* Pt3SiGe4 in R3m: r²SCAN (remark: without LO-TO splitting) highest optical phonon frequency at Γ 346 1/cm
* Li6 Lu1 P4 Y1 in C2/m, monoclinic, cell parameters taken from Li6YLuAs4: r²SCAN (remark: without LO-TO splitting) highest optical phonon frequency at Γ 454 1/cm
* HfTaMg2 in P4/mmm: PBEsol (remark: without LO-TO splitting) highest optical phonon frequency at Γ 302 1/cm
* Ta2 Ti1 W3 in P-3m1, trigonal: PBEsol (remark: without LO-TO splitting) highest optical phonon frequency at Γ 266 1/cm
* CdZn2In2O6 in R3m, -3% biaxial strain in the (11-20) plane: HSE06 (remark: without LO-TO splitting) highest optical phonon frequency at Γ 695 1/cm
* Pb1 Rh2 Sn3 in Fmm2, orthorhombic, at a pressure of 3 GPa: PET-MAD-S 1.6 (machine-learned potential) (remark: without LO-TO splitting) highest optical phonon frequency at Γ 206 1/cm
* Ge2 Se1 Te1 in R3m, rhombohedral, -1.5% uniaxial deformation along [1-100]: r²SCAN+rVV10 (remark: without LO-TO splitting) highest optical phonon frequency at Γ 222 1/cm
* Ga1 In1 Na2 Te4 in I-4, tetragonal, at a pressure of 8 GPa: r²SCAN (remark: without LO-TO splitting) highest optical phonon frequency at Γ 253 1/cm
* Li1 Rh2 Zr1 in P4/mmm, tetragonal, applied [110]–[001] shear of +2.4%: HSE06 (remark: without LO-TO splitting) highest optical phonon frequency at Γ 452 1/cm
* Mn in R-3m, rhombohedral, at a pressure of 10 GPa: r²SCAN (remark: without LO-TO splitting) highest optical phonon frequency at Γ 308 1/cm
* Ga1 In1 Mg3 O6 in R3m, rhombohedral: PBEsol (remark: without LO-TO splitting) highest optical phonon frequency at Γ 675 1/cm
* Nb3 Ti1 in P4/mmm, tetragonal: r²SCAN (remark: without LO-TO splitting) highest optical phonon frequency at Γ 226 1/cm
* N6 Zn1 in P21/c, monoclinic, +1.5% equibiaxial strain in (100), other strain components zero: rVV10 (remark: without LO-TO splitting) highest optical phonon frequency at Γ 2173 1/cm
* CdPbPAs in I212121: r²SCAN (remark: without LO-TO splitting) highest optical phonon frequency at Γ 287 1/cm
* H2 I1 Li1 in Pmmn, orthorhombic: BEEF-vdW (remark: without LO-TO splitting) highest optical phonon frequency at Γ 4471 1/cm
* Mg1 S3 Zn2 in P3m1, trigonal, biaxially strained by +0.5% in the (0001) plane: PBEsol (remark: without LO-TO splitting) highest optical phonon frequency at Γ 377 1/cm
* Hg1 Pb1 Se4 Sn2 in Pmmm, orthorhombic: PBEsol (remark: without LO-TO splitting) highest optical phonon frequency at Γ 136 1/cm
* Hf1 Si1 Ta1 in Ima2, orthorhombic, cell parameters taken from HfZrSi: PET-OMat-S (machine-learned potential) (remark: without LO-TO splitting) highest optical phonon frequency at Γ 334 1/cm
* P5 Sb1 in Cm, monoclinic: PET-MAD-S 1.6+D3(BJ) (machine-learned potential) (remark: without LO-TO splitting) highest optical phonon frequency at Γ 432 1/cm
* Ca1 O3 Sn1 in Cmcm, orthorhombic: PBEsol (remark: without LO-TO splitting) highest optical phonon frequency at Γ 668 1/cm
* Ga1 In2 N7 Sc4 in R3m, rhombohedral: r²SCAN (remark: without LO-TO splitting) highest optical phonon frequency at Γ 665 1/cm
* Ag1 B1 C4 N4 in P-43m, cubic, -2% uniaxial deformation along [001]: r²SCAN (remark: without LO-TO splitting) highest optical phonon frequency at Γ 2321 1/cm
* Pt5Al3 in Cmmm: PET-OMat-S (machine-learned potential) (remark: without LO-TO splitting) highest optical phonon frequency at Γ 358 1/cm
* Cl2 Mn1 O2 Sr2 in I4/mmm, tetragonal: PBEsol (remark: without LO-TO splitting) highest optical phonon frequency at Γ 510 1/cm
* HfTa2N in P4/nmm, at 4 GPa: PBEsol (remark: without LO-TO splitting) highest optical phonon frequency at Γ 591 1/cm
* ZrSn2C3 in Imm2: r²SCAN (remark: without LO-TO splitting) highest optical phonon frequency at Γ 640 1/cm
* Al2 Ga3 P2 Sb3 in R3m, rhombohedral, applied [11-20]–[1-100] shear of +2.25%: PET-OMat-S (machine-learned potential) (remark: without LO-TO splitting) highest optical phonon frequency at Γ 405 1/cm
* Ga1 Sc1 Zr4 in Cmmm, orthorhombic: r²SCAN (remark: without LO-TO splitting) highest optical phonon frequency at Γ 223 1/cm
* Sc2TiN2 in Immm: PET-OMat-S (machine-learned potential) (remark: without LO-TO splitting) highest optical phonon frequency at Γ 541 1/cm
* Ge2 Nb1 Sb2 Zr1 in P4mm, tetragonal, biaxially strained by -1% in the (001) plane: PBEsol (remark: without LO-TO splitting) highest optical phonon frequency at Γ 246 1/cm
* Li1 N1 Te1 Th1 in R-3m, rhombohedral: PET-MAD-S 1.6 (machine-learned potential) (remark: without LO-TO splitting) highest optical phonon frequency at Γ 514 1/cm
* Nb1 Pt4 W3 in I4/mmm, tetragonal: PET-MAD-S 1.6 (machine-learned potential) (remark: without LO-TO splitting) highest optical phonon frequency at Γ 210 1/cm